compound; theory; work of separation [J/m²]; shortest distance across [Å]; interface dipole [eV]
thallium monoselenide (100) covered by Ba2ZnSb2(110); r2SCAN+rVV10; 0.978; 2.60; -2.39